DFT results

* TiAg (No. 164), 2:2 superlattice: DFT (r2SCAN) ρλ along the c-axis 16.48 10⁻¹⁶ Ω m²
* CdSc2ZrO (No. 123): DFT (r2SCAN) ρλ along the c-axis 13.38 10⁻¹⁶ Ω m²
* dihafnium selenide (No. 194): DFT (PBEsol) ρλ along the c-axis 57.07 10⁻¹⁶ Ω m²
* CaPt3B2 (No. 191): DFT (r2SCAN) ρλ along the c-axis 7.834 10⁻¹⁶ Ω m²
* RhCu2Al3 (No. 123): DFT (r2SCAN) ρλ along the c-axis 9.513 10⁻¹⁶ Ω m²
* MoP (P-6m2): DFT (PBEsol) ρλ along the c-axis 8.947 10⁻¹⁶ Ω m²
* TaW2Ti2 (No. 139), same cell size and shape as TaW2Mo2: DFT (PBEsol) ρλ along the c-axis 11.10 10⁻¹⁶ Ω m²
* Ba2SrZn2 (No. 164): DFT (r2SCAN) ρλ along the c-axis 16.33 10⁻¹⁶ Ω m²
* Hf2SnAs3 (No. 115), same cell size and shape as Hf2GeAs3: DFT (PBEsol) (remark: doubtful) ρλ along the c-axis 44.67 10⁻¹⁶ Ω m²
* Hf2TaC3 (No. 139): DFT (r2SCAN) ρλ along the c-axis 12.71 10⁻¹⁶ Ω m²
* Hf2Sn (No. 194): DFT (PBEsol) ρλ along the c-axis 16.77 10⁻¹⁶ Ω m², Voigt-Reuss-Hill Poisson ratio ν_VRH 0.297, longitudinal sound speed in the polycrystalline material 3.984 km/s, polycrystalline transverse sound velocity 2.139 km/s, θ_D^el 258.5 K
* SrCuSi (No. 194): DFT (PBEsol) (remark: doubtful: two programs disagree under PBEsol) ρλ along the c-axis 119.6 10⁻¹⁶ Ω m²
* MgZn5 (No. 187), same cell size and shape as MgAl5: DFT (r2SCAN) ρλ along the c-axis 7.550 10⁻¹⁶ Ω m²
* LaGa2 (No. 141): DFT (r2SCAN) ρλ along the c-axis 16.98 10⁻¹⁶ Ω m²
* Ta2WRu2 (No. 107): DFT (r2SCAN) ρλ along the c-axis 8.878 10⁻¹⁶ Ω m²
* CaCuGeSi2 (No. 107), same cell size and shape as CaPtGeSi2: DFT (PBEsol) ρλ along the c-axis 54.47 10⁻¹⁶ Ω m²
* Ti2PtLiIn2 (P-6m2), on the lattice of Ti2PtPdIn2: DFT (r2SCAN) ρλ along the c-axis 6.110 10⁻¹⁶ Ω m²
* MgAgZn2 (P4/mmm), on the lattice of MgPdZn2: DFT (PBEsol) ρλ along the c-axis 8.742 10⁻¹⁶ Ω m²
* Hf4RhIn (No. 123): DFT (r2SCAN) ρλ along the c-axis 45.13 10⁻¹⁶ Ω m²
* Rh (P63/mmc), -2% biaxial strain in the (0001) plane: DFT (PBEsol) ρλ along the c-axis 3.282 10⁻¹⁶ Ω m², strain energy 21.63 meV per atom, ⟨σ_∥⟩ (tension positive) -13.87 GPa
* Ta2Ti2GeSi (No. 99): DFT (PBEsol) ρλ along the c-axis 27.73 10⁻¹⁶ Ω m², Voigt-Reuss-Hill Poisson ratio ν_VRH 0.308
* Mg2Zr2Zn (No. 139): DFT (r2SCAN) ρλ along the c-axis 54.11 10⁻¹⁶ Ω m²
* CaLi2As2 (P-3m1), on the lattice of CaCu2As2: DFT (PBEsol) ρλ along the c-axis 26.55 10⁻¹⁶ Ω m²
* ordered W1.5Mo0.5Ru (No. 123): DFT (PBEsol) ρλ along the c-axis 7.643 10⁻¹⁶ Ω m²
* Ti2AuNiAl2 (No. 187): DFT (r2SCAN) ρλ along the c-axis 4.333 10⁻¹⁶ Ω m²
* Sr2IrGaN (No. 123): DFT (r2SCAN) ρλ along the c-axis 8.727 10⁻¹⁶ Ω m²
* SrZn2Ag3 (No. 191): DFT (PBEsol) ρλ along the c-axis 8.722 10⁻¹⁶ Ω m²
* Hf3AuCu2 (P4/mmm): DFT (r2SCAN) ρλ along the c-axis 22.44 10⁻¹⁶ Ω m²
* Ru5Al (No. 187): DFT (r2SCAN) ρλ along the c-axis 23.75 10⁻¹⁶ Ω m²
* PtZn2 (I4/mmm), on the lattice of PtAu2: DFT (PBEsol) ρλ along the c-axis 7.312 10⁻¹⁶ Ω m²
* CuIn (No. 191): DFT (r2SCAN) ρλ along the c-axis 10.54 10⁻¹⁶ Ω m²
* TiRu2Al3 (No. 123), same cell size and shape as TiCo2Al3: DFT (r2SCAN) ρλ along the c-axis 12.41 10⁻¹⁶ Ω m²